Formula  Symmetry  Method  Remark  Result
NH4NaI2  F-43m  r2SCAN+rVV10  -  lowest optic-mode frequency ω_opt,min 40 cm^-1; highest optical phonon frequency for q → 0 including the nonanalytic term 3283 cm^-1; Na vibrational wavenumber (in phase with its own images) 69 cm^-1
Ta6Cu4Ga3  P212121  r2SCAN  -  volume 14.9 A^3/atom
Tl3In5Se8  P422  r2SCAN+rVV10  -  effective mass of electrons 0.43 m0
Li3NbS4  P-43m  r2SCAN  -  ε(0) 3.9
LuBiS2I2  Pmmn  r2SCAN+D4  -  volume 34.7 A^3/atom
ZnAs2O3Cl2  Pnma  r2SCAN+D4  -  volume 17.4 A^3/atom
BiScO3  R3m  r2SCAN  -  maximum thickness-extensional electromechanical coupling k_t² 23.5 %; d33,max 31.3 pC/N; piezoelectric coefficient e33 along the direction of its maximum 2.23 C/m²; maximum piezoelectric voltage constant g33 151.1 mV m/N; hydrostatic piezoelectric charge coefficient 13.3 pC/N; highest piezoelectric charge constant in shear 64.4 pC/N
Sr2Ge2SeS3  Cc  r2SCAN  -  net spin moment 0.00 μ_B/atom
Nb4CoBe  F-43m  r2SCAN  -  volumetric mass density 7.85 g/cm³; energy above the lowest-energy combination of other phases 195 meV per atom; atomization energy per atom 5.64 eV/atom; DOS at the Fermi level 0.81 per eV per atom
delafossite CuScO2  R-3m  r2SCAN+rVV10  -  volumetric mass density 4.63 g/cm³; energy above the lowest-energy combination of other phases 22 meV per atom; atomization energy per atom 6.13 eV/atom
Ru2VGa  Fm-3m  r2SCAN  -  volumetric mass density 10.06 g/cm³; energy above the lowest-energy combination of other phases -146 meV per atom; atomization energy per atom 5.58 eV/atom; DOS at the Fermi level 0.13 per eV per atom
Rb2NaAu3Sb2  R-3m  r2SCAN+rVV10  without LO-TO splitting  ω_max(Γ) 186 cm^-1